r2SCAN meta-GGA run on Sn5Al2Ba5 [C2/m] finished: average Bader volume per Ba atom = 31.2 Å^3, average Bader volume per Al atom = 20.2 Å^3, average Bader volume per Sn atom = 49.1 Å^3